Calculations on IrCoAl₂ (#123) (+1.6% axial strain in the [100] direction) with CHGNet 0.3.0 (machine-learned potential) yield a V/N of 12.8 Å³/atom. With Stillinger-Weber (force field), we obtain for CdHgTe2 (P-4m2) an arithmetic mean of the Voigt and Reuss shear moduli of 17.07 GPa, a Hill-averaged Young's modulus of 45.15 GPa, a c11 of 67.39 GPa, a c12 of 26.27 GPa, a c13 of 33.76 GPa and a c33 of 59.77 GPa. With r2SCAN+D3(BJ)-ATM, we obtain for NaAlTe₂ (#38) a density of states N(E) averaged over approximately E_F ± 0.2 eV of 0.393 states/eV per atom and a mean magnitude of the group velocity on the Fermi surface of 6.067 10⁵ m/s. Calculations on ordered Ga₀.₂₅Al₀.₇₅N (#6) ((010) plane strained biaxially by +2%, remaining dimensions unchanged) with PBEsol yield a mean NN distance of 1.921 Å, a minimum first-shell coordination distance d_min of N of 1.910 Å and a largest N–ligand distance in the first coordination shell of 1.989 Å. Calculations on RuRhGa2 (Fm-3m) with MS2 yield a V/N of 13.4 Å³/atom. Calculations on Fe₂Ni₃Cd₃Ga₂ (#63) with PBE yield a max. atomic spin moment m_s of 2.460 μ_B. Calculations on InGaScN₃ (#107) with PBE yield a volumetric mass density of 6.226 g/cm3, a mean NN distance of 2.121 Å, an a of 3.107 Å, a c-axis lattice parameter of 15.01 Å and an average Sc-site bond length (5 nearest neighbors) of 2.206 Å. With r2SCAN, we obtain for ordered In₀.₅Al₀.₅Sb (#160) (-1% axial strain in the [0001] direction) a theoretical direct gap E_g,dir of 0.729 eV. With PBEsol, we obtain for SnSi₂O₆ (#21) (+4.5% equibiaxial strain in (001)) an a of 5.476 Å, a cell length b of 9.972 Å, a c-axis lattice parameter of 5.509 Å, a volumetric mass density of 2.990 g/cm3, a mean NN distance of 1.670 Å and a minimum first-shell coordination distance d_min of O of 1.637 Å. With revPBE, we obtain for RbInZr₂O₆ (#121) (remark: without LO-TO splitting) a top zone-centre optical mode of 738 cm⁻¹. Calculations on TaNb₂C₃ (#187) with PBE yield a V/N of 13.3 Å³/atom. Calculations on KCa4AsO3 (P-6m2) (-3% biaxial strain in the (10-10) plane) with HSE06@PBE yield a theoretical direct gap E_g,dir of 2.274 eV. With PBEsol, we obtain for Tl₈C₄Te₂SeS (#160) ((11-20) plane strained biaxially by +2%, remaining dimensions unchanged) a mean biaxial stress (tension positive) of 1.872 GPa. With rVV10, we obtain for LuYAg₆ (#166) (remark: doubtful: it includes the strain energy of another functional's geometry) a formation energy per atom of -0.20 eV/atom. With MACE-MPA-0 (machine-learned potential), we obtain for AlPN₂ (#160) a V/N of 10.8 Å³/atom. Calculations on Mn2MgF6 (P-3m1) with SevenNet-0 (machine-learned potential) (remark: not the ground state) yield a c44 of 50.71 GPa, a Hill-averaged Poisson ratio of 0.397, an aggregate compressional wave velocity V_P of 5.569 km/s, a transverse wave speed c_T in a polycrystalline solid of 2.302 km/s and a Θ_D (elastic) of 344.0 K.